Simulation summary

Calculations on orthorhombic Na₂PbBr₄ (Cmmm) with rev-vdW-DF2 (remark: doubtful) yield a hole effective mass mh* harmonically averaged over directions of 1.304 m₀.

With LDA, we obtain for tetragonal cesium tin chloride (CsSnCl₃) (I4/mcm) a hole effective mass mh* harmonically averaged over directions of 0.081 m₀, a Hill-averaged shear modulus GH of 7.53 GPa, a Young's modulus E in the Hill approximation of 20.84 GPa, an elastic tensor component C11 of 36.61 GPa and an elastic tensor component C12 of 25.87 GPa.

With LDA, we obtain for SbGa3Se4Te2 (Cm) (remark: doubtful) a hole effective mass mh* harmonically averaged over directions of 0.522 m₀.

Calculations on monoclinic ordered Mg₀.₅Cd₀.₅Te₀.₇₅S₀.₂₅ (Pm) with r²SCAN yield a hole effective mass mh* harmonically averaged over directions of 0.343 m₀, an ω_max(Γ) of the simulation cell of 314.2 cm^-1 and a ΔE_mix vs. Pm MgCdTe₂ and Pm MgCdS₂ of 3.875 meV/atom.

With r²SCAN, we obtain for trigonal ordered Mg₀.₁₂₅Hg₀.₂₅Zn₀.₆₂₅S (P3m1) a hole effective mass mh* harmonically averaged over directions of 0.542 m₀.

Calculations on triclinic RbCdYBr₅Cl (P1) with LAK (remark: doubtful) yield a hole effective mass mh* harmonically averaged over directions of 3.646 m₀.

Calculations on MgIn2S4 (P-42m) with LMBJ (remark: doubtful) yield a hole effective mass mh* harmonically averaged over directions of 0.976 m₀.

Calculations on trigonal RbCdAlBr₆ (P312) with LDA (remark: doubtful) yield a hole effective mass mh* harmonically averaged over directions of 1.879 m₀.

Calculations on trigonal Ba₃HfSnPbO₉ (P3m1) with r²SCAN (remark: doubtful) yield a hole effective mass mh* harmonically averaged over directions of 1.188 m₀.

Calculations on monoclinic ordered Mg₀.₄Zn₀.₄Cd₀.₂S (Cm) with PBEsol+D3(BJ) yield a hole effective mass mh* harmonically averaged over directions of 0.669 m₀.

With r²SCAN, we obtain for monoclinic Ag₂HgZrSTe₃ (Cm) a hole effective mass mh* harmonically averaged over directions of 0.511 m₀.

With GGA-PBEsol, we obtain for orthorhombic ordered Sr₀.₅Ca₀.₅Cl₂ (Cmmm) a hole effective mass mh* harmonically averaged over directions of 2.326 m₀.

With r²SCAN, we obtain for monoclinic ordered ZnS₀.₈Se₀.₂ (Cm) a hole effective mass mh* harmonically averaged over directions of 0.414 m₀.

With GGA-PBEsol, we obtain for tetragonal magnesium orthogermanate (Mg₂GeO₄) (I-42m) (remark: doubtful) a hole effective mass mh* harmonically averaged over directions of 4.551 m₀.

With optB88-vdW, we obtain for triclinic InAl₂Ga₃N₆ (P1) a hole effective mass mh* harmonically averaged over directions of 0.520 m₀.

Calculations on tetragonal AgHg₂AlSe₄ (I-42m) with r²SCAN yield a hole effective mass mh* harmonically averaged over directions of 0.221 m₀.

With r²SCAN, we obtain for trigonal CsIrSe₂ (P-3m1) a hole effective mass mh* harmonically averaged over directions of 0.878 m₀.

With r²SCAN, we obtain for trigonal CsRb₂ScP₂O₈ (P-3m1) (remark: doubtful) a hole effective mass mh* harmonically averaged over directions of 2.798 m₀.

Calculations on rhombohedral ZrTa₃O₆ (R-3) with r²SCAN yield a hole effective mass mh* harmonically averaged over directions of 2.508 m₀ and an ω_max(Γ) of the simulation cell of 780.0 cm^-1.

Calculations on trigonal Li₂ScO₂F (P-3m1) with TASK (remark: doubtful) yield a hole effective mass mh* harmonically averaged over directions of 1.194 m₀.

Calculations on tetragonal ordered Sn₀.₂₅Si₀.₇₅O₂ (P-4) with GGA-PBEsol (remark: doubtful) yield a hole effective mass mh* harmonically averaged over directions of 4.618 m₀.

With N12, we obtain for orthorhombic ordered BeHg₀.₅Zn₀.₅Te₂ (Pmm2) (remark: doubtful) a hole effective mass mh* harmonically averaged over directions of 0.244 m₀.

With GGA-PBEsol, we obtain for Be4Se3O (Amm2) a hole effective mass mh* harmonically averaged over directions of 0.400 m₀.

Calculations on Rb2MgCdAs2 (P-4m2) with GGA-PBEsol yield a hole effective mass mh* harmonically averaged over directions of 0.458 m₀, a Hill-averaged shear modulus GH of 16.59 GPa, a Young's modulus E in the Hill approximation of 40.87 GPa, an elastic tensor component C11 of 63.97 GPa and an elastic tensor component C12 of 9.65 GPa.

With r²SCAN, we obtain for trigonal TiSn₃S₄Se₄ (P3m1) (remark: doubtful) a hole effective mass mh* harmonically averaged over directions of 0.534 m₀.

Calculations on rhombohedral AuRhS₂ (R-3m) with GGA-PBEsol yield a hole effective mass mh* harmonically averaged over directions of 0.834 m₀, a Hill-averaged shear modulus GH of 34.87 GPa, a Young's modulus E in the Hill approximation of 95.48 GPa, an elastic tensor component C11 of 149.7 GPa and an elastic tensor component C12 of 71.10 GPa.

Calculations on Zn6S4SeTe (P3m1) with r²SCAN+D4 yield a hole effective mass mh* harmonically averaged over directions of 0.325 m₀.

Calculations on FrYTe2 (P63/mmc) with MS1 yield a hole effective mass mh* harmonically averaged over directions of 0.477 m₀.

With GGA-PBEsol, we obtain for monoclinic RbTl₂InBr₄ (P2/m) (remark: doubtful) a hole effective mass mh* harmonically averaged over directions of 0.328 m₀.

Calculations on trigonal BeZn₅Se₆ (P3m1) with GLLB-SC yield a hole effective mass mh* harmonically averaged over directions of 0.367 m₀.

With GGA-PBEsol, we obtain for cubic Sr₂TiGeO₆ (Fm-3m) (remark: doubtful) a hole effective mass mh* harmonically averaged over directions of 1.060 m₀.

Calculations on orthorhombic CsCuClBr (Cmcm) with r²SCAN (remark: doubtful) yield a hole effective mass mh* harmonically averaged over directions of 3.250 m₀.